## Ag1 Pd1 Si2 Sr1 [I-4m2, tetragonal]
PET-OMat-S (machine-learned potential) results
ΔEf: -0.50 eV/atom

## Co1 S1 Te1 [P3m1, trigonal], 2D sheet, 1L
r2SCAN+rVV10 results
average DOS within approximately ±0.2 eV of the Fermi level: 0.389 states/eV per atom

## Mn1 Ti1 V2 [Immm, orthorhombic], neutral Mn vacancy, 36-atom simulation cell
r2SCAN+rVV10 results
average DOS within approximately ±0.4 eV of the Fermi level: 1.010 states/eV per atom

## Ag1 Ga1 Pd1 Pt1 [P4mm, tetragonal], neutral antisite Pt on the Pd sublattice, 32-atom simulation cell
DFT-PBEsol results
average DOS within approximately ±0.4 eV of the Fermi level: 0.260 states/eV per atom

## Mn2 Nb1 Zr1 (110) [Fm-3m, cubic], 8.7 Å thick film
DFT-PBEsol results
net magnetization: 0.48 μB per atom

## dilanthanum triselenide (100) [P21/m, monoclinic], 8.2 Å thick film
HISS results
calculated bandgap: 2.38 eV
experiment: bulk La2Se3 (I-43d): band gap = 2.3 eV

## CaMgScIn [F-43m], Ag substituting for Mg, 1 in 8
hybrid DFT (HSE06) results
average DOS within approximately ±0.4 eV of the Fermi level: 0.443 states/eV per atom

## I1 Te1 V1 [P21/m, monoclinic]
rev-vdW-DF2 results
net magnetization: 0.67 μB per atom

## Cd1 Li1 Rb1 Te2 [I-4m2, tetragonal]
DFT-PBEsol results
direction-averaged hole mass mh (harmonic mean): 0.376 m₀
G_VRH: 10.68 GPa
Young's modulus (Voigt–Reuss–Hill average): 27.32 GPa
single-crystal elastic constant C11: 46.88 GPa
single-crystal elastic constant C12: 7.24 GPa
single-crystal elastic constant C13: 11.25 GPa

## PtNi5GeSi5 [Pm]
DFT (r2SCAN) results
average DOS within approximately ±0.4 eV of the Fermi level: 0.266 states/eV per atom

## Ge1 Hf1 S1 (100) [P4/nmm, tetragonal], 9.0 Å thick film
SCAN+rVV10 results
remark: doubtful: it includes the strain energy of another functional's geometry
specific surface energy: 1.54 J/m^2

## Pd1 Sb1 Zr1 (001) [Pnma, orthorhombic], 7.9 Å thick film
mBEEF results
average DOS within approximately ±0.2 eV of the Fermi level: 0.693 states/eV per atom

## alpha-PbO2-type germanium(IV) oxide, Ge-site Pt, 1/16 substitution
DFT (LDA) results
remark: doubtful: it includes the strain energy of another functional's geometry
energy of substitution: 3.63 eV

## CoTcCl6 [P-31m], neutral Cl vacancy, 24-atom cell, from the pure elements
rVV10 results
remark: doubtful
defect formation enthalpy ΔHf: 2.26 eV

## Ni2SiO4 [Fd-3m], Cu substituting for Si, 1 in 4
DFT (r2SCAN) results
remark: doubtful
energy of substitution: 7.40 eV

## HfZr5NbN7 [R3m], neutral Hf-on-Zr antisite (site 4 of 5), 42-atom cell, from the pure elements
hybrid DFT (HSE06) results
remark: doubtful: it includes the strain energy of another functional's geometry
defect formation enthalpy ΔHf: 0.15 eV

## strontium trisulfide [P-421m, tetragonal]
DFT (LDA) results
remark: doubtful: it includes the strain energy of another functional's geometry
ΔEf: -1.21 eV/atom

## Co1 Cu4 Ni1 (11-20) [P3m1, trigonal], 6.2 Å thick film
AM05 results
electron work function: 4.14 eV

## A15 Ta3Sn
optB88-vdW results
average DOS within approximately ±0.4 eV of the Fermi level: 1.005 states/eV per atom

## C1 Cu1 N1 S1 [P63mc, hexagonal], S-site I, 1/8 substitution
SevenNet-l3i5 (machine-learned potential) results
energy of substitution: 1.40 eV

## Ga4 Pd1 Sc5 (110) [P4/mmm, tetragonal], 7.0 Å thick film
DFT-PBEsol results
specific surface energy: 1.42 J/m^2

## Cs1 Cu2 Se6 Ti2 Tl1 [Pm, monoclinic]
DFT-PBEsol results
median optical excitation energy: 2.321 eV
energy of mixing ΔE_mix (reference states: TlCuTiSe3 and CsCuTiSe3, both in space group P21/m): 8.974 meV per atom

## Mn1 Pt6 Zn5 [Cmmm, orthorhombic]
DFT (r2SCAN) results
remark: not the ground state
average DOS within approximately ±0.4 eV of the Fermi level: 0.232 states/eV per atom
spin polarization ratio near the Fermi energy: -2.00 %
max. atomic spin moment ms: 4.130 Bohr magnetons

## Er1 Ir2 Si2 (100) [I4/mmm, tetragonal], 4.0 Å thick film
DFT-PBEsol results
mean nearest-neighbor separation: 2.435 Å
film thickness measured between the outermost atomic centers: 2.364 Å
shortest interatomic distance: 2.315 Å